Calculated properties

crystal  symmetry  method  result
Sr₂YPaAs₄  P2/m  r²SCAN+rVV10  shortest Pa–As distance 2.83 Å; shortest Y–As distance 2.92 Å; shortest Sr–As distance 3.11 Å
Ba₅Cd₂As₄O₂  C2/m  r²SCAN+rVV10  calculated minimum direct energy gap 0.49 eV
CeTm₃S₆  P2₁/m  DFT (r2SCAN)  average volume per atom 23.0 Å3/atom
Ag₂FeGaO₄  P3̄m1  r²SCAN+U  calculated bandgap 1.32 eV
KTl₃Be₂F₈  P3̄m1  DFT (r2SCAN)  absolute value of eQV_zz/h at the beryllium nucleus 0.069 MHz; position of the highest-frequency peak in the beryllium NQR spectrum 0.035 MHz
Y2CrN4  P21/m  DFT (r2SCAN)  Bader volume averaged over Y sites 13.1 Å³; Bader volume averaged over Cr sites 7.2 Å³; Bader volume averaged over N sites 15.0 Å³
Bi₂AlSe₂BrCl₄  P1̄  hybrid DFT (HSE06)  calculated bandgap 1.83 eV
Ti₆CuP₂  P6̄2m  DFT (r2SCAN)  elastic constant C11 290 GPa; elastic constant C12 102 GPa; elastic constant C13 97.8 GPa; elastic constant C33 229 GPa; elastic constant C44 104 GPa
TlPaVO5  C2/c  DFT (r2SCAN)  heat of formation -2.77 eV/atom
YAg₃Sc₂S₆  C2/m  DFT (r2SCAN)  mean Bader charge on silver atoms 0.45 e; mean Bader charge on yttrium atoms 2.01 e; mean Bader charge on scandium atoms 1.89 e; mean Bader charge on sulfur atoms -1.19 e
YScH₂Br₄  P6̄m2  r²SCAN+rVV10 shifted to the HSE06 gap  refractive index for 589 nm light polarised normal to the c axis 2.29; refractive index at 589 nm for light polarized along c 2.16
NbCoGe  Pnma  DFT (r2SCAN)  density of states at the Fermi energy 0.32 per eV per atom
ScMgHfAg  P4mm  DFT (r2SCAN)  elastic constant C11 134 GPa; elastic constant C12 31.0 GPa; elastic constant C13 57.2 GPa; elastic constant C33 107 GPa; elastic constant C44 52.2 GPa; elastic constant C66 22.2 GPa
NH4BeCl3  P1  r²SCAN+rVV10  energy above the convex hull 13 meV atom⁻¹; cohesive energy 3.48 eV/atom; ρ_calc 1.81 g/cc
CoPt2S4  Imma  DFT (r2SCAN)  interband ε_2 at 0.5 eV 17; interband ε_2 at 0.75 eV 7.5; interband ε_2 at 1 eV 6.2; interband ε_2 at 1.25 eV 19; interband ε_2 at 1.5 eV 23; interband ε_2 at 2 eV 21
Fr₂SnAt₂Cl₂  I4/mmm  r²SCAN+rVV10  average volume per atom 43.7 Å3/atom